DFT results

| Formula | Symmetry | System | Theory | Result |
|---|---|---|---|---|
| AuTi$_{3}$H$_{3}$ | Pm-3n, no. 223 | Ti-site Mo ($\mathrm{Mo_{Ti}}$), 1 in 12 | r2SCAN | DOS near E$_{F}$ (about ±0.4 eV) 0.517 states/eV per atom |
| WTaS$_{2}$Se$_{2}$ | P3m1, no. 156 | - | r2SCAN+rVV10 | DOS near E$_{F}$ (about ±0.4 eV) 0.347 states/eV per atom |
| Ni$_{3}$RuSi$_{8}$ | Fmmm, no. 69 | neutral Ni interstitial ($\mathrm{Ni_{i}}$), 24-atom cell | PBEsol | DOS near E$_{F}$ (about ±0.4 eV) 0.233 states/eV per atom |
| La2ScRh4P3 | P-4m2 | - | PBEsol | DOS near E$_{F}$ (about ±0.4 eV) 0.576 states/eV per atom |
| InIrY$_{4}$ | F-43m, no. 216 | Ir-site Ag ($\mathrm{Ag_{Ir}}$), 1 in 4 | HSE12s | DOS near E$_{F}$ (about ±0.4 eV) 0.715 states/eV per atom |
| Rh$_{3}$Ti | Pm-3m, no. 221 | Ti-site As ($\mathrm{As_{Ti}}$), 1 in 8 | r2SCAN+SOC | DOS near E$_{F}$ (about ±0.4 eV) 0.791 states/eV per atom |
| Co$_{3}$IrZr$_{2}$ | R-3m, no. 166 | - | PBEsol | DOS near E$_{F}$ (about ±0.4 eV) 1.215 states/eV per atom |
| CoMg$_{4}$ | I4/m, no. 87 | neutral Co vacancy ($\mathrm{V_{Co}}$), 60-atom cell | PBEsol | DOS near E$_{F}$ (about ±0.4 eV) 0.568 states/eV per atom; DOS spin polarization near E$_{F}$ -3.49 %; total magnetic moment per cell 0.712 Bohr magnetons; max. atomic spin moment m$_{s}$ 0.311 Bohr magnetons |